Calculated properties

* TiI3 adsorbed on Si-terminated C49-TiSi2(021) (axes a < c < b): optB88-vdW//rev-vdW-DF2 (remark: the same calculation in rev-vdW-DF2 missed its lab check on binding energies) harmonic free energy of adsorption at 10 Pa (200 °C) -1.42 eV, harmonic free energy of adsorption at 10 Pa (300 °C) -1.13 eV, harmonic free energy of adsorption at 10 Pa (400 °C) -0.84 eV
* SiH2F2 adsorbed on the Mo(321) surface: optB88-vdW//rev-vdW-DF2 (remark: the same calculation in rev-vdW-DF2 missed its lab check on binding energies; some starts fell apart, so it may be short-lived) harmonic free energy of adsorption at 10 Pa (200 °C) -0.75 eV, harmonic free energy of adsorption at 10 Pa (300 °C) -0.50 eV, harmonic free energy of adsorption at 10 Pa (400 °C) -0.26 eV
* SiI3N(CH3)2 surface species on an MoSi2(112) slab (tetragonal, Si-terminated): optB88-vdW//rev-vdW-DF2 (remark: the same calculation in rev-vdW-DF2 missed its lab check on binding energies) harmonic free energy of adsorption at 10 Pa (200 °C) 0.27 eV, harmonic free energy of adsorption at 10 Pa (300 °C) 0.58 eV, harmonic free energy of adsorption at 10 Pa (400 °C) 0.88 eV
* Rh(acetylacetonate)3 adsorbate on the Rh(111) slab, acac: acetylacetonate: r²SCAN+rVV10//rev-vdW-DF2 (remark: the same calculation in rev-vdW-DF2 missed its lab check on binding energies; the slab's lower magnetic state isn't used) harmonic free energy of adsorption at 10 Pa (200 °C) -1.55 eV, harmonic free energy of adsorption at 10 Pa (300 °C) -1.17 eV, harmonic free energy of adsorption at 10 Pa (400 °C) -0.79 eV
* NO adsorbed on Ru(10-15): RPBE//rev-vdW-DF2 (remark: the same calculation in rev-vdW-DF2 missed its lab check on binding energies) harmonic free energy of adsorption at 10 Pa (200 °C) -1.00 eV, harmonic free energy of adsorption at 10 Pa (300 °C) -0.74 eV, harmonic free energy of adsorption at 10 Pa (400 °C) -0.48 eV
* O3 adsorbed on the Ir(211) surface: rev-vdW-DF2 (remark: this method missed its lab check on binding energies; a stray imaginary mode, so a lower structure may lie near; some starts fell apart, so it may be short-lived) harmonic free energy of adsorption at 10 Pa (200 °C) -2.46 eV, harmonic free energy of adsorption at 10 Pa (300 °C) -2.23 eV, harmonic free energy of adsorption at 10 Pa (400 °C) -2.01 eV
* Cu(Me-amd) adsorbed on Cu(111), Me-amd: N,N'-dimethylacetamidinate: optB88-vdW//rev-vdW-DF2 (remark: the same calculation in rev-vdW-DF2 missed its lab check on binding energies) harmonic free energy of adsorption at 10 Pa (200 °C) -1.51 eV, harmonic free energy of adsorption at 10 Pa (300 °C) -1.20 eV, harmonic free energy of adsorption at 10 Pa (400 °C) -0.88 eV
* Al(acac)I2 adsorbed on Al/Co-terminated CoAl(110), acac: acetylacetonate: RPBE//rev-vdW-DF2 (remark: the same calculation in rev-vdW-DF2 missed its lab check on binding energies; an adsorbate has partly split; some starts fell apart, so it may be short-lived) harmonic free energy of adsorption at 10 Pa (200 °C) -0.28 eV, harmonic free energy of adsorption at 10 Pa (300 °C) 0.01 eV, harmonic free energy of adsorption at 10 Pa (400 °C) 0.29 eV
* surface-bound (CH3)3CNH2 on aluminum-terminated Al3Ta(110): rev-vdW-DF2 (remark: this method missed its lab check on binding energies) harmonic free energy of adsorption at 10 Pa (200 °C) 0.16 eV, harmonic free energy of adsorption at 10 Pa (300 °C) 0.42 eV, harmonic free energy of adsorption at 10 Pa (400 °C) 0.68 eV
* Pt(CH3)2(cod) adsorbed on Si-terminated PtSi(011) (axes b < a < c), cod: 1,5-cyclooctadiene: rev-vdW-DF2 (remark: this method missed its lab check on binding energies) harmonic free energy of adsorption at 10 Pa (200 °C) -0.58 eV, harmonic free energy of adsorption at 10 Pa (300 °C) -0.28 eV, harmonic free energy of adsorption at 10 Pa (400 °C) 0.02 eV
* CF3CHCHC(CF3)O adsorbed on Al-terminated θ-CuAl2(001): optB88-vdW//rev-vdW-DF2 (remark: the same calculation in rev-vdW-DF2 missed its lab check on binding energies) harmonic free energy of adsorption at 10 Pa (200 °C) -2.00 eV, harmonic free energy of adsorption at 10 Pa (300 °C) -1.67 eV, harmonic free energy of adsorption at 10 Pa (400 °C) -1.35 eV
* AlCl2F* on Al/Rh-terminated RhAl(110): rev-vdW-DF2 (remark: this method missed its lab check on binding energies; some starts fell apart, so it may be short-lived) harmonic free energy of adsorption at 10 Pa (200 °C) -0.73 eV, harmonic free energy of adsorption at 10 Pa (300 °C) -0.46 eV, harmonic free energy of adsorption at 10 Pa (400 °C) -0.21 eV
* WCl5 adsorbed on Si-terminated tetragonal WSi2(112): rev-vdW-DF2 (remark: this method missed its lab check on binding energies) harmonic free energy of adsorption at 10 Pa (200 °C) -1.45 eV, harmonic free energy of adsorption at 10 Pa (300 °C) -1.17 eV, harmonic free energy of adsorption at 10 Pa (400 °C) -0.88 eV
* AlH(CH3)Br adsorbed on Al/Sc-terminated Al3Sc(111): r²SCAN+rVV10//rev-vdW-DF2 (remark: the same calculation in rev-vdW-DF2 missed its lab check on binding energies; some starts fell apart, so it may be short-lived) harmonic free energy of adsorption at 10 Pa (200 °C) -0.64 eV, harmonic free energy of adsorption at 10 Pa (300 °C) -0.38 eV, harmonic free energy of adsorption at 10 Pa (400 °C) -0.12 eV
* Al(CH2CHCH2)(N(CH3)2)2 adsorbed on Al/Ir-terminated IrAl(110): r²SCAN+rVV10//rev-vdW-DF2 (remark: the same calculation in rev-vdW-DF2 missed its lab check on binding energies) harmonic free energy of adsorption at 10 Pa (200 °C) -2.13 eV, harmonic free energy of adsorption at 10 Pa (300 °C) -1.77 eV, harmonic free energy of adsorption at 10 Pa (400 °C) -1.41 eV
* CH3CHNCH3* on Ni/Si-terminated NiSi(111): RPBE//rev-vdW-DF2 (remark: the same calculation in rev-vdW-DF2 missed its lab check on binding energies) harmonic free energy of adsorption at 10 Pa (200 °C) 0.39 eV, harmonic free energy of adsorption at 10 Pa (300 °C) 0.68 eV, harmonic free energy of adsorption at 10 Pa (400 °C) 0.97 eV
* AlCp adsorbed on Al/Ni-terminated NiAl(110): RPBE//rev-vdW-DF2 (remark: the same calculation in rev-vdW-DF2 missed its lab check on binding energies) harmonic free energy of adsorption at 10 Pa (200 °C) -0.47 eV, harmonic free energy of adsorption at 10 Pa (300 °C) -0.23 eV, harmonic free energy of adsorption at 10 Pa (400 °C) 0.01 eV